Calculated properties

With PBEsol, we obtain for a thin film exposing the (11-20) face of BaYZn2Ge2 (about 8 Å thick (on the ordered crystal's own axes), with Cd for the outermost Zn) an electron work function of 3.58 eV.

Calculations on cubic NpTe (neptunium monotelluride) (Fm-3m) with OFR2 yield an electronic DOS in a window of about ±0.2 eV centered on the Fermi energy of 2.404 states/eV per atom, an average vF of 1.288 10⁵ m/s, a spin polarization around the Fermi energy of 78.79 % and a largest local spin magnetic moment μ_spin of 4.068 Bohr magnetons.

Calculations on the tetragonal Ti2Ge(101) surface (I4/mcm) (3.9 Å film) with PBEsol yield an electronic DOS in a window of about ±0.2 eV centered on the Fermi energy of 1.515 states/eV per atom.

Calculations on the hexagonal Ta2CN(11-20) surface (P-6m2) (4.5 Å film) with PBEsol yield a surface energy γ of 3.25 J/m².

With PET-OMAD-S (machine-learned potential), we obtain for a neutral tungsten vacancy (V_W) (next to 3 Mo, 4 Ta and 7 W) in rhombohedral Ta2W4Mo (R-3m) (28-atom cell, from the pure elements) a formation enthalpy of 3.48 eV.

Calculations on the orthorhombic ordered CdS0.6Se0.4(100) surface (Immm) (7.7 Å film) with LDA yield an E_vac − E_CBM of 5.24 eV.

With MS-PBEl, we obtain for Al4Ti3C6 (R-3m) an electronic DOS in a window of about ±0.4 eV centered on the Fermi energy of 0.154 states/eV per atom.

Calculations on the hexagonal FePt3(0001) surface (P6_3/mmc) (8.9 Å film) with TASK yield an electron work function of 5.10 eV.

With SevenNet-l3i5 (machine-learned potential), we obtain for tetragonal Ti4Cr3N7 (I4mm) (remark: not the ground state) a GH of 107.0 GPa, a Young's modulus (Voigt–Reuss–Hill average) of 282.4 GPa, a single-crystal elastic constant C11 of 433.9 GPa, a single-crystal elastic constant C12 of 231.4 GPa, a single-crystal elastic constant C13 of 147.2 GPa and a single-crystal elastic constant C33 of 436.5 GPa.

With LDA, we obtain for substitutional gallium on the mercury site (Ga_Hg) (site 2 of 2) in trigonal MgCdHgS3 (P3m1) (1 in 6) (remark: doubtful: the moment doesn't fit the electron count, so bands are partly filled on this k-mesh) a computed width of the largest electronic gap close to EF of 0.239 eV and a computed energy of the lowest unoccupied state relative to the highest occupied state of 0.000 eV.

With HSE06, we obtain for the tetragonal Y4AgZn(110) surface (P4/mmm) (7.5 Å film) (remark: doubtful: it includes the strain energy of another functional's geometry) a surface energy γ of 0.98 J/m².

With LDA, we obtain for tetragonal Au8Al (I4/mmm) a computed band gap of 0.00 eV.